## gaseous MoCl5(thf)⁻, triplet, anion of: pentachloro(tetrahydrofuran)molybdenum
ωB97X-D3(BJ) results
maximum Hirshfeld atomic spin population for Cl: 0.10
Hirshfeld spin population on the tetrahydrofuran ligand: 0.03